Simulation summary

[r²SCAN] VN (Fm-3m), cleavage along the (110) plane, separated between two adjacent mixed V–N layers, originally 1.45 Å apart (remark: not checked against measurements; in r2SCAN the structure is unstable, or nearly so, even before it's strained; r2SCAN probably overstates the clean faces' magnetism): theoretical cohesive strength for rigid-block separation = 41.9 GPa, crack opening at the maximum of the traction–separation curve = 0.49 angstrom